Compound & Case & Theory & Remark & Lower bound of log10 of the TiN(100)-to-SiO$_{2}$ uptake-rate ratio at 150 °C & Lower bound of log10 of the TiN(100)-to-SiO$_{2}$ uptake-rate ratio at 250 °C & Lower bound of log10 of the TiN(100)-to-SiO$_{2}$ uptake-rate ratio at 350 °C & log10 of the TiN(100)/SiO$_{2}$ uptake rate ratio, upper limit, at 150 °C & log10 of the TiN(100)/SiO$_{2}$ uptake rate ratio, upper limit, at 250 °C & log10 of the TiN(100)/SiO$_{2}$ uptake rate ratio, upper limit, at 350 °C \\
\hline
bare TiN(100) versus amorphous SiO2 with 4.1 OH per nm² & initial uptake of pentakis(dimethylamido)tantalum with no inhibitor, precursor at 10 Pa & transition-state theory on r²SCAN+rVV10 (no better than guessing on published processes) & this method missed its lab check on sticking probabilities; first steps on ideal surfaces, not a film's selectivity; one patch of a glass that a learned potential made; the limits are for a further step that takes 1 s or no time; the slab has a lower form; this approach missed its lab check on selectivity & -2.1 & -5.8 & -8.4 & 0.0 & -0.3 & -1.5 \\